Computed values

* pristine Ta(110), ordered monolayer of the alkyne C20H38 (R-C≡CH → RCC* + ½ H2, R = octadecyl), 3.72 molecules per nm², 2 per cell: BEEF-vdW on rev-vdW-DF2 geometries (remark: not checked against measurements) reaction energy per molecule (from the uncoated surface and the gas, negative if favourable) -4.82 eV, work function of the uncoated surface 5.01 eV
* alpha-alumina (R-3c), lanthanum–yttrium defect pair (La_Al–Y_Al), charge +2, spin 1, about C1 symmetry, nucleus: Al with 5 O at 1.78 to 2.01 Å, 2.28 Å from the atom with the most spin: r2SCAN on HSE06 geometries (remark: the isotropic part lacks core polarization) isotropic ²⁷Al hyperfine coupling a -7.16 MHz, axial ²⁷Al hyperfine coupling b (A∥ = a + 2b) -0.21 MHz
* amorphous In-Ga mixed oxide with a molar In-to-Ga ratio of 1:2, H atom (neighbours Ga at 1.63 Å (which has 4 O), Ga at 1.78 Å (4 O); nearest O at 2.32 and 2.35 Å) at interstitial H (charge -1; as H on metal; nearest metals Ga at 1.6 Å, Ga at 1.8 Å, Ga at 2.9 Å, Ga at 3.1 Å and In at 3.2 Å): LAK on r2SCAN geometries (remark: such values missed their lab check, which had only other elements; a learned potential made the glass; usually not the lowest form at this charge; includes a lasting rearrangement of the glass) quadrupole coupling C_Q of ²H 0.094 MHz, field-gradient asymmetry η 0.07
* rutile GeO2 (P42/mnm), Cd on Ge's site, charge 0, spin 1, about D2h symmetry, nucleus: Ge with 6 O at 1.84 to 1.93 Å, 2.94 Å from the atom with the most spin, mean of 2 alike: r2SCAN on HSE06 geometries quadrupole coupling eQVzz/h of ⁷³Ge -25.8 MHz, net spin on the atom (in its Voronoi cell) -0.004 electrons
* niobium arsenide (I4_1md), substrate-free layer, 1.73 nm thick, parallel to the (100) plane, 10 atomic layers: RPBE on rescaled r2SCAN geometries (remark: functionals differ widely on its moments) density of states at the Fermi level 0.407 states/(eV atom)
* AlGa7As8 (F-43m), substitutional bismuth on the gallium site (Bi_Ga), an ordered alloy, on the 4a site with 4 As neighbours at a mean 2.46 Å, with the pure elements as reservoirs: rev-vdW-DF2 with HSE06 band edges (remark: not checked against measurements) formation energy with Fermi level in mid gap 2.41 eV, most stable charge with Fermi level in mid gap 1 e
* amorphous oxide with a metal composition of In:Ga:Zn = 1:4:1, O atom (neighbours Ga at 1.98 Å (which has 6 O), Ga at 1.99 Å (4 O), In at 2.12 Å (4 O), In at 2.20 Å (5 O); 2.56 Å from the defect) at an O vacancy holding one H (charge 0; as H on metal; the missing O was bonded to 1 In and 2 Ga; nearest metals Ga at 1.7 Å, Ga at 2.1 Å, In at 3.0 Å, Ga at 3.2 Å and Ga at 3.3 Å): HSE06 on r2SCAN geometries (remark: a learned potential made the glass; it may ionize in a larger cell; this form is never the stable one in HSE06) net s spin on the atom (in its PAW sphere) 0.012 electrons, net p spin on the atom (in its PAW sphere) 0.066 electrons
* amorphous SiO2 with a surface fluorine density of 4.1 nm⁻², N atom (bonded to 2 C and Hf; N-C 1.45 to 1.46 Å, N-Hf 2.09 Å) of intact adsorbed HfCp(NMe2)3, coverage 0.69 per nm²: r2SCAN ΔSCF on r2SCAN+rVV10 geometries (remark: its lab check passed, but had no case like this; one small patch, and a learned potential made the glass; the surface is metastable, as it has a lower form) core-level N 1s binding energy (from the vacuum level of the adsorbate-free surface, calibrated to one measured line) 403.30 eV